When a surface Ti atom (bonded to 8 Si, and to Cl of the adsorbate; 0.1 Å above the adsorbate-free surface's top heavy atom; one of 2 alike) beside reacted SiH2Cl2 (split into SiH2 (on Si and Ti) and 2 × Cl (on Ti)) on pristine C54 TiSi2(001) (surface coverage 0.64 nm⁻²) is calculated with PBEsol ΔSCF on r²SCAN+rVV10 geometries (remark: its lab check passed, but had no case like this; the thin slab distorts; the surface is metastable, as it has a lower form; other products may be lower), the Ti 2p3/2 BE shift from the substrate signal is 0.81 eV. When a surface Ti atom (bonded to 5 N, and to Cl of the adsorbate; 0.1 Å below the adsorbate-free surface's top heavy atom; one of 3 alike) beside reacted Si(nPr)Cl3 (split into C3H7Cl2Si (on Ti) and Cl (on Ti)) on bare TiN (100) substrate (surface coverage 0.86 nm⁻²) is calculated with r²SCAN ΔSCF on r²SCAN+rVV10 geometries (remark: its lab check passed, but had no case like this; other products may be lower), the Ti 2p3/2 BE shift from the substrate signal is 0.23 eV, the Ti 2p3/2 CLS in the initial-state approximation, relative to the substrate peak is 0.35 eV and the final-state contribution to the Ti 2p3/2 core-level shift relative to the substrate peak is -0.12 eV. We ran PBEsol ΔSCF on r²SCAN+rVV10 geometries on a Ti atom (in Cl2Ti; bonded to 2 Cl, and to 2 O of the surface) of the adsorbed product of the step O-H* + O-TiCl3* → (O)2TiCl2* + HCl (earlier: TiCl4 binds at O-H and loses Cl as HCl) on hydroxylated (001) face of anatase-phase TiO2 bearing 4.7 terminal OH groups per square nanometer (surface coverage 0.78 nm⁻²) (remark: not checked against measurements; the real surface's full reconstruction is left out; the product may have lower forms; less sure for a transition metal in a compound) and found that its shift in Ti 2p3/2 core ionisation energy relative to titanium attached to 4 Cl in TiCl4 gas is -1.83 eV.